We ran optB86b-vdW on the (010) surface of intermetallic MoCr [Cmmm] (film 12.8 angstroms in thickness) and found that its work function φ is 4.75 eV. We ran SevenNet-l3i5 (machine-learned potential) on the (11-20) surface of Mg<sub>2</sub>Zn<sub>3</sub>S<sub>2</sub>Te<sub>3</sub> [R3m] (film 8.4 angstroms in thickness) and found that its γ<sub>surf</sub> is 0.22 J/m^2. When the neutral Fe vacancy (site 2 of 3) in intermetallic MnFe<sub>5</sub>Co<sub>6</sub> [Immm] (cell size N<sub>atoms</sub> = 24) is calculated with PBEsol, the electronic DOS in a window of about ±0.4 eV centered on the Fermi energy is 0.680 states/eV per atom, the spin polarization near the Fermi level is -10.45 %, the total spin magnetic moment of the cell is 49.74 μ_B and the highest spin moment of any atom is 2.881 μ_B. When In incorporated on the Sr sublattice (10-fold site) in palmierite-type strontium orthovanadate (1 out of 6) is calculated with MS0 (remark: doubtful: it includes the strain energy of another functional's geometry), the substitutional energy is 5.91 eV.